When an O atom (neighbours Zn at 1.91 Å (which has 4 O), In at 2.04 Å (4 O), In at 2.09 Å (4 O); 1.81 Å from the defect) at an O vacancy (charge +1; the missing O was bonded to 3 In and 1 Zn; nearest metals In at 1.9 Å, Zn at 2.2 Å, In at 2.5 Å, In at 2.8 Å and In at 2.9 Å) in amorphous InGaZnO4 with a low mass density of 5.53 g cm⁻³ is calculated with LAK on r2SCAN geometries (remark: a learned potential made the glass; this form is never the stable one in HSE06), the s contribution to the local spin moment in the PAW sphere is 0.009 electrons and the p contribution to the atom's net spin in its projector augmented-wave (PAW) sphere is 0.049 electrons.
We ran r2SCAN meta-GGA on a Zn atom (neighbours O at 1.90, 2.00, 2.07 and 2.07 Å; nearest metal In at 2.87 Å; 2.81 Å from the defect) at interstitial H (charge 0; as H on metal; nearest metals Zn at 1.9 Å, Zn at 2.8 Å, Zn at 3.0 Å, In at 3.0 Å and In at 3.1 Å) in In-Zn-O in the amorphous phase (In:Zn at. ratio 5:1) (remark: a learned potential made the glass; this form is never the stable one in HSE06) and found that its s contribution to the local spin moment in the PAW sphere is -0.002 electrons, its p contribution to the atom's net spin in its projector augmented-wave (PAW) sphere is -0.002 electrons and its local d spin magnetization in the PAW sphere is 0.000 electrons.